First-principles data

When substitutional Ba on the C site in 3C-SiC is calculated with HSE06 hybrid DFT, the nearest-neighbor Ba-Si distance (charge state +1) is 2.76 angstrom and the Δr(Ba) from the lattice site, q = +1 is 0.03 angstrom.